{"compound": "NiRhPtGe", "space_group": "Fmmm", "method": "r2SCAN", "E_form [eV per atom]": -0.33}
{"compound": "LiMn₃O₄", "space_group": "I4̄2m", "method": "r2SCAN+U", "E_form [eV per atom]": -1.95}
{"compound": "Zr₂Ta₂Os₇Ga₃", "space_group": "R3̄m", "method": "r2SCAN", "E_form [eV per atom]": -0.39}
{"compound": "Tl₃AuSe₂", "space_group": "R3̄c", "method": "r2SCAN+rVV10", "E_form [eV per atom]": -0.28}
{"compound": "Ca2OsH6", "space_group": "Fm-3m", "method": "PBE", "E_form [eV per atom]": -0.60}
{"compound": "YNi₁₂", "space_group": "I4/mmm", "method": "r2SCAN", "E_form [eV per atom]": -0.09}
{"compound": "K₂CuMnF₆", "space_group": "Cmc2₁", "method": "r2SCAN+U", "E_form [eV per atom]": -2.72}
{"compound": "Ca₂FeMoO₆", "space_group": "P2₁/c", "method": "r2SCAN+U", "E_form [eV per atom]": -2.55}
{"compound": "α-strontium orthophosphate", "space_group": "R3̄m", "method": "HSE06", "E_form [eV per atom]": -3.01, "observed": "formation enthalpy = -987.3 kcal/mol, or -3.293 eV/atom (298 K)"}
{"compound": "Ti₅Te₄", "space_group": "I4/m", "method": "PBEsol", "E_form [eV per atom]": -0.74}
{"compound": "WSeBr₄", "space_group": "I4", "method": "r2SCAN+rVV10", "E_form [eV per atom]": -0.50}
{"compound": "CsCu₂NbS₄", "space_group": "Ama2", "method": "PBE", "E_form [eV per atom]": -0.90}